Simulation summary

We ran r2SCAN+rVV10 on a freestanding anatase (I41/amd) TiO₂ (112) slab with 6 cation layers (H₂O adsorbed on both faces, 1 per 29 Å² on each) (remark: not checked against measurements) and found that its surface stress along the 5.34 Å cell edge (tensile positive) is -0.67 N/m, its tension-positive surface stress at right angles to the cell's 5.34 Å side is 0.84 N/m and its shear surface stress along the 5.34 Å cell edge (absolute value) is 0.00 N/m.